Computed values

crystal, space group, case, method, remark, result
monoclinic HfO₂, "P2₁/c, no. 14", "C on the O site neighboring a missing O atom, at O sites with 4 Hf neighbors (average 2.20 Å) and 3 Hf neighbors (average 2.08 Å), spin moment 1 μB in the +1 charge state and 0 μB in the 0 charge state", r2SCAN, one charge is never the lowest (negative U); this method missed its lab check, transition level above valence band (+1/0) 1.61 eV; transition level below conduction band (+1/0) 2.98 eV
corundum (Al₂O₃), -, "As on the O site, total spin moment of 0 μB in the +1 charge state and 1 μB in the 0 charge state", DD-r²SCAN, -, transition level above valence band (+1/0) 4.78 eV; transition level below conduction band (+1/0) 5.37 eV
bixbyite In₂O₃, "Ia-3, no. 206", "Ag on the In site, lowest formation energy configuration for each q", r2SCAN, not checked against measurements, transition level above valence band (0/-1) 1.46 eV; pressure coefficient of the transition level's height above the valence band (0/-1) 17 meV/GPa; pressure coefficient of the transition level's depth below the conduction band (0/-1) 17 meV/GPa
diamond cubic Si, "Fd-3m, no. 227", "substitutional Pt neighboring substitutional Se, total spin moment of 0 μB in the +2 charge state and 1 μB in the +1 charge state", HSE06, -, transition level above valence band (+2/+1) 0.29 eV; transition level below conduction band (+2/+1) 0.85 eV